DFT results

At the harmonic transition-state theory on rev-vdW-DF2 level, the elementary step SiCl2SiCl3* + * → SiCl3* + SiCl2* on Si-terminated Mo3Si(110) (remark: this method missed its lab check on barriers) shows a log10 k_fwd (s⁻¹) at 200 °C of 8.9, a log10 k_fwd (s⁻¹) at 300 °C of 9.6, a log10 k_fwd (s⁻¹) at 400 °C of 10.0 and a log10 of the reverse reaction rate per site in s⁻¹ at unit coverages and 300 °C of 4.2.
At the r2SCAN+rVV10 level, the reaction Si-C + HF → Si-F + H-C of one molecule with one Si-C bond in non-crystalline SiC hydrogenated to 42 at.% H (cell formula Si40C44H60) (at one 1.9 Å bond picked for a low transition state, with the attacked Si bonded to 4 C, and the leaving C to 4 Si at angles of 84°, 104° and 136° to the bond) (remark: not checked against measurements; the glass is a bond-switching model) shows an energy of the unreacted molecule adjacent to the bond vs. the isolated molecule and guest-free glass of -0.50 eV.